DFT results

Within DFT-r2SCAN, interstitial O near SiO2-covered polar faces of Al0.25Ga0.75N (5.7 Å into the amorphous SiO2 from interface 2, the N face, (000-1), of Al0.25Ga0.75N against SiO2, bonded to 1 O + 1 Si at charge +1, bonded to 1 Ga + 1 Si at charge -2) (remark: one site in one model; includes a wider rearrangement of the stack; the defect moves or rebonds away from this site; not converged with the cell's size; its depth differs with its charge; the same calculation in HSE06 missed its lab check) is found to have a transition level above valence band of Al0.25Ga0.75N (0/-2) of 1.83 eV.